Calculated properties

formula & system & method & remark & result \\
\hline
all-amorphous HfO$_{2}$-on-In$_{3}$GaZn$_{2}$O$_{8}$ stack & O vacancy with added 2 H (charge +2; 1.3 Å into the amorphous In3GaZn2O8 from the interface; nearest its centre are In at 0.5 Å, O at 1.8 Å and O at 1.9 Å) in a stack & PBEsol on HSE06 geometries & atoms' shifts narrowly missed their lab check; one small model of the interface & initial-state shift in the 1s binding energy of one oxygen atom caused by the defect centered 6.4 Å away 0.29 eV \\
N-incorporated SiO$_{2}$ on the polar surfaces of 4H-SiC & O vacancy (charge +2; 5.4 Å into the amorphous SiO2 from the interface at the C face (000-1) of 4H-SiC; nearest its centre are Si at 2.5 Å, O at 2.5 Å and O at 2.5 Å) in a stack & PBEsol on HSE06 geometries & atoms' shifts narrowly missed their lab check; one small model of the interface; not converged with the cell's size & initial-state shift in the 1s binding energy of one oxygen atom caused by the defect centered 2.8 Å away 0.61 eV; initial-state shift in the 1s binding energy of one oxygen atom caused by the defect centered 3.0 Å away 1.05 eV; initial-state shift in the 2p binding energy of one silicon atom caused by the defect centered 3.5 Å away 0.65 eV; mean initial-state O 1s core-electron binding energy shift (ΔCEBE) induced by the defect on 2 atoms lying 3.8 Å from its centre 0.40 eV; initial-state shift in the 2p binding energy of one silicon atom caused by the defect centered 3.8 Å away 0.41 eV; initial-state shift in the 2p binding energy of one silicon atom caused by the defect centered 4.0 Å away 0.76 eV \\
a-HfO$_{2}$ on monolayer WSe$_{2}$ & O vacancy with added H (charge +3; 0.9 Å into the amorphous HfO2 from the interface; nearest its centre are H at 0.0 Å, O at 1.0 Å and Se at 2.6 Å) in a stack & PBEsol on HSE06+D3(BJ) geometries & atoms' shifts narrowly missed their lab check; one small model of the interface; includes a wider rearrangement of the stack; an unsure alignment; atoms move off their sites; the passivant doesn't stay bonded at the defect & initial-state shift in the 1s binding energy of one oxygen atom caused by the defect centered 1.0 Å away 1.90 eV; initial-state shift in the 3d binding energy of one selenium atom caused by the defect centered 2.6 Å away 0.42 eV; defect-induced Hf 4f BE shift without final-state effects (one atom 2.8 Å from the defect center, lower signed value of the 2 site types there) 0.66 eV; defect-induced initial-state Hf 4f binding-energy shift for one atom 2.8 Å from the defect center (higher-valued of 2 site types at that distance) 0.86 eV; initial-state shift in the 1s binding energy of one oxygen atom caused by the defect centered 2.8 Å away 0.41 eV; defect-induced O 1s BE shift without final-state effects (one atom 3.5 Å from the defect center, lower signed value of the 2 site types there) 0.12 eV \\
amorphous Al2O3 on amorphous In3GaZn2O8 & O vacancy with added 2 H (charge +4; 2.3 Å into the amorphous In3GaZn2O8 from the interface; nearest its centre are In at 1.6 Å, O at 2.1 Å and O at 2.1 Å) in a stack & PBEsol on HSE06 geometries & atoms' shifts narrowly missed their lab check; one small model of the interface; includes a wider rearrangement of the stack; an unsure alignment; the passivant doesn't stay bonded at the defect; the defect has rebonded away from its first site & defect-induced ΔE$_{B}$(O 1s) (initial state, one atom 2.9 Å from the defect center, highest of 3 distinct values there) 0.76 eV; initial-state shift in the 2p binding energy of one zinc atom caused by the defect centered 3.0 Å away 0.61 eV; initial-state shift in the 1s binding energy of one oxygen atom caused by the defect centered 3.1 Å away 0.24 eV; initial-state shift in the 3d binding energy of one indium atom caused by the defect centered 3.2 Å away 1.05 eV; initial-state shift in the 1s binding energy of one oxygen atom caused by the defect centered 3.3 Å away 1.40 eV; initial-state shift in the 2p binding energy of one zinc atom caused by the defect centered 3.4 Å away 0.19 eV \\